PBEsol gives the band of the umbrella of CH3 bonded to O (mixed with the antisymmetric deformation of CH3 bonded to O; 3 modes per cell) at the reacting site after the step Si-H* + Si(nPr)(OMe)3 → Si-Si(nPr)(OMe)2* + MeOH on H/Si(100)-(2×1) at 1 ML coverage (one H on each dimerized Si) (in-plane cell area of 1.2 nm²) (remark: not checked against measurements; the product may have lower forms) an out-of-plane IR intensity per cell of 2.8 km/mol.
PBEsol gives the band of the antisymmetric C-H stretch of CH2 bonded to C and Si (mixed with the antisymmetric C-H stretch of CH2 bonded to two C; one mode per cell) at the reacting site after the step O-H* + Si(nPr)(OMe)3 → O-Si(nPr)(OMe)2* + MeOH on a-SiO2 with 4.1 surface OH sites per nm² (in-plane cell area of 1.5 nm²) (remark: not checked against measurements; one small patch, and a learned potential made the glass; the product may have lower forms; rough, from few k-points) an IR intensity per cell summed over both in-plane directions of 4.1 km/mol.